First-principles data

monoclinic Hg2PCl2 (C2/m), lead-on-phosphorus substitution (Pb_P), 1 in 6
functional: HSE06
theoretical maximum gap around the Fermi energy: 1.173 eV
theoretical E_LUMO − E_HOMO: 0.000 eV

VGaO3 (P63/mmc), (10-10) surface, 8.2 Å film
functional: HSE06
total magnetic moment per atom: 0.40 μB/atom

monoclinic In3Ga3B2As8 (Pm)
functional: r2SCAN+D3(BJ)-ATM
theoretical E_LUMO − E_HOMO: 0.089 eV

monoclinic Cs2AgCl7 (C2/m), neutral chlorine vacancy (V_Cl) (4-fold site), 30-atom cell, from the pure elements
functional: GGA-PBEsol
E_form: 1.24 eV

orthorhombic Al2BAs3 (Imm2), (100) surface, 11.2 Å film
functional: HSE06
E_surf: 0.73 J/m²

monoclinic ZnHg3S2Se2 (C2)
functional: GGA-PBEsol
shear sound speed (polycrystalline): 1.577 km s⁻¹
θ_D from elastic constants: 179.8 K

L21 TiCu2Al, niobium-on-titanium substitution (Nb_Ti), 1 in 8
functional: PET-OMAD-S (machine-learned potential)
substitution energy: 0.86 eV

AlB2-type hafnium diboride, tantalum-on-hafnium substitution (Ta_Hf), 1 in 8
functional: r²SCAN
DOS within ~0.4 eV of E_F: 0.131 states/eV per atom

tetragonal LiCuGa2Se4 (I-42m), tellurium-on-selenium substitution (Te_Se), 2.78% Te
functional: r²SCAN
theoretical maximum gap around the Fermi energy: 0.845 eV
theoretical E_LUMO − E_HOMO: 0.845 eV

monoclinic KCr3S5 (C2/m), neutral chromium vacancy (V_Cr) (site 4 of 4), 36-atom cell
functional: r²SCAN
remark: not the ground state
net μ_spin per cell: 30 Bohr magnetons
largest atomic spin magnetic moment: 2.881 Bohr magnetons

monoclinic In2Ga3AlSb6 (Pm), neutral gallium vacancy (V_Ga) (site 2 of 3), 24-atom cell
functional: HSE06
theoretical maximum gap around the Fermi energy: 0.508 eV
theoretical E_LUMO − E_HOMO: 0.000 eV

ScIr2NiB (P4/mmm)
functional: GGA-PBEsol
DOS within ~0.4 eV of E_F: 0.312 states/eV per atom

trigonal NaIrS2 (P-3m1), (11-20) surface, 9.1 Å film
functional: LDA
remark: doubtful: it includes the strain energy of another functional's geometry
E_surf: 1.35 J/m²

monoclinic Y2Se3 (yttrium sesquiselenide) (C2/c), (010) surface, 18.0 Å film
functional: GGA-PBEsol
CBM depth below vacuum: 3.92 eV

monoclinic Ca2Ag3In2 (C2/m), (100) surface, 10.2 Å film
functional: r²SCAN
workfunction: 3.40 eV

CuZn3Ga (Cmcm), (010) surface, 5.7 Å film
functional: HSE06
workfunction: 3.93 eV

orthorhombic La2Zn2Al3 (Cmcm), yttrium-on-lanthanum substitution (Y_La) (12-fold site), 12.5% Y
functional: mBEEF
DOS within ~0.4 eV of E_F: 0.492 states/eV per atom

orthorhombic ZrIrCu (Cmcm), (100) surface, 4.2 Å film
functional: r2SCAN+SOC
DOS within ~0.2 eV of E_F: 0.625 states/eV per atom

monoclinic SrSbS2I (P2_1/m), (010) surface, 7.9 Å film
functional: HISS
theoretical band gap: 2.92 eV

cubic ScZrNi2 (Fm-3m), (110) surface, 6.7 Å film
functional: GGA-PBEsol
theoretical band gap: 0.00 eV

trigonal Ba3Ti2MnO9 (P-3m1), neutral manganese antisite on the titanium site (Mn_Ti), 45-atom cell
functional: r²SCAN
net μ_spin per cell: 12 Bohr magnetons
largest atomic spin magnetic moment: 2.554 Bohr magnetons

Ti4CuSi4 (C2/m), (010) surface, 3.6 Å film
functional: r²SCAN
workfunction: 4.07 eV

orthorhombic Hf5C4N (Immm), (010) surface, 6.9 Å film
functional: optPBE-vdW
remark: doubtful: it includes the strain energy of another functional's geometry
E_surf: 1.92 J/m²

cubic Fe2Rh6B (Fm-3m), (111) surface, 4.5 Å film
functional: r²SCAN
E_surf: 2.16 J/m²